{"formula": "La₂CoBi₄", "sg": "P4̄m2, tetragonal", "xc": "DFT (r2SCAN)", "calculated bandgap energy [eV]": 0.00}
{"formula": "Bi₂ZrO₅", "sg": "P2, monoclinic", "xc": "r2SCAN+rVV10", "calculated bandgap energy [eV]": 2.02}
{"formula": "U₂Co₃Al", "sg": "R3̄m, rhombohedral", "xc": "DFT (r2SCAN)", "calculated bandgap energy [eV]": 0.00}
{"formula": "LiMoAsS", "sg": "R3m, rhombohedral", "xc": "hybrid DFT (HSE06)", "calculated bandgap energy [eV]": 1.43}
{"formula": "Mg₃VN₂Se₂", "sg": "Pc, monoclinic", "xc": "r2SCAN+rVV10", "calculated bandgap energy [eV]": 0.00}